compound	symmetry	case	method	remark	result	measured
intermetallic Ni2Fe	P2/m	sheared by +3.6% between the [010] and [001] axes	PBEsol	-	average nearest-neighbor distance 2.427 Å; minimum first-shell distance around Ni 2.420 Å; longest Ni bond length in the first coordination shell 2.525 Å	-
intermetallic Cu7Pd2	P-31m	-	PBEsol	-	density of states N(E) averaged over approximately EF ± 0.2 eV 0.366 states/eV per atom	-
cesium rubidium platinum hydride (CsRbPtH4)	I-4m2	uniaxially strained by +2% along [100]	r2SCAN+rVV10	-	volume per atom 22.1 Å3/atom	-
yttrium indium lead chloride (YInPbCl6)	P312	-	HSE06	-	E_f -1.72 eV/atom	-
Mo2S2SeTe	-	sheet, ε_biax = +2.4% in plane	PET-OMAD-S (machine-learned potential)	-	E(ε) − E(0) 13.82 meV/atom; mean in-plane 2D stress (positive = tensile) 2.911 N/m	-
arsenic(V) chloride	C2/m	at a pressure of 1 GPa	r2SCAN+D3(BJ)	-	volume per atom 24.7 Å3/atom	-
intermetallic VMoCo8	P4/m	-	PBEsol	-	S-wave velocity of the polycrystalline material 3.476 km s⁻¹; ΘD (elastic) 521.5 K	-
Al6Se5S	P3m1	at 2 GPa	PBEsol+D3(BJ)	-	hole effective mass mh* harmonically averaged over directions 0.406 mₑ	-
La2Te2S	R-3m	-3% (0001) biaxial strain	PBE0-1/3	-	computed band-gap energy 2.47 eV	-
Sn2ZrS4Se2	C2/m	-	rVV10	-	volume per atom 24.9 Å3/atom	-
intermetallic Pd7AgCuSn3	Imm2	-	MACE-MPA-0 (machine-learned potential)	without LO-TO splitting	highest phonon wavenumber at q = 0 (without LO–TO splitting) 176 cm-1	-
C5FeTe5	C2/c	-	rVV10	-	computed min. direct gap 0.573 eV	-
Zn5S3Se2	R3m	-	mBJ	-	me* 0.24 mₑ	-
silver tungsten oxide (Ag4WO5)	I4/m	+1% (001) biaxial strain	GAM	-	E(ε) − E(0) 0.705 meV/atom; mean in-plane stress σ∥ (positive = tensile) 0.900 GPa	-
hafnium titanium nitride (HfTi2N2)	Immm	-	optB88-vdW	-	E_f -1.79 eV/atom	-
palladium nickel silicide (Pd2NiSi4)	C2/m	-	mTASK	-	density of states N(E) averaged over approximately EF ± 0.2 eV 0.295 states/eV per atom	-
GeSbTe3	R3m	+4.5% (0001) biaxial strain, out-of-plane dimension fixed	rev-vdW-DF2	doubtful	E(ε) − E(0) 31.38 meV/atom	-
intermetallic TaFe2Al	P4/mmm	-	PBEsol	-	E_f -0.40 eV/atom	-
iridium cobalt platinum silicide (IrCo2PtSi4)	Pmmm	at the lattice parameters of IrCo2NiSi4	PBEsol	-	density of states N(E) averaged over approximately EF ± 0.2 eV 0.608 states/eV per atom; spin polarization near EF -14.61 %; highest spin magnetic moment among all atomic sites 0.297 μB	-
Cs2GeTe2	Ibam	-	PET-OMAD-S+D3(BJ) (machine-learned potential)	without LO-TO splitting	highest phonon wavenumber at q = 0 (without LO–TO splitting) 165 cm-1	-
In6NSb2PAs2	Cm	+1.2% (001) biaxial strain	HSE06	-	density of states N(E) averaged over approximately EF ± 0.4 eV 0.073 states/eV per atom; E(ε) − E(0) 2.189 meV/atom; mean in-plane stress σ∥ (positive = tensile) 1.095 GPa	-
BaCaMnCoO5	I4/mmm	uniaxially strained by +2% along [001]	optPBE-vdW	-	total magnetic moment per atom 0.53 Bohr magnetons per atom	-
AgAlO2	P63/mmc	+6.75% shear strain between [0001] and [11-20]	PBEsol+D3(BJ)	doubtful	hole effective mass mh* harmonically averaged over directions 3.722 mₑ	-
CdHg3S2Te2	R3m	under uniaxial strain of +2% in the [1-100] direction, other dimensions fixed	HSE06	-	computed band-gap energy 0.00 eV	-
Rb2PbGe2Te4	C2/m	-	r2SCAN	-	average Rb-site bond length (14 nearest neighbors) 4.035 Å	-
FeRh4ZnCd2	P4/mmm	-	rVV10	not the ground state	bulk modulus B0 154 GPa	-
lanthanum indium sulfide (LaInS2)	R-3m	-	TM	-	hole effective mass mh* harmonically averaged over directions 0.381 mₑ	-
calcium silver tin arsenide (Ca3Ag2Sn2As4)	P-3m1	+1% (0001) biaxial strain, out-of-plane dimension fixed	rev-vdW-DF2	-	density of states N(E) averaged over approximately EF ± 0.4 eV 0.161 states/eV per atom; E(ε) − E(0) 2.015 meV/atom; mean in-plane stress σ∥ (positive = tensile) 1.433 GPa	-
SrCa3Po4	Pm-3m	-	r2SCAN	-	bulk modulus B0 34 GPa	-
chromium ruthenium molybdenum nitride (CrRu2MoN4)	P-3m1	-	r2SCAN	-	lattice parameter a 2.831 Å; lattice parameter c 11.06 Å; density 8.786 g/cm³; average nearest-neighbor distance 2.083 Å	-
CSe2	P63/mmc	-	BEEF-vdW	-	density of states N(E) averaged over approximately EF ± 0.2 eV 0.652 states/eV per atom; energy relative to the Cmce phase 1065 meV/atom	-
α-trilithium nitride	-	-	PBEsol	doubtful	orientationally averaged electronic relative permittivity εr,∞ 5.979; long-wavelength refractive index n∞ averaged over polarisation directions 2.445	refractive index = 2.12 (at 589 nm)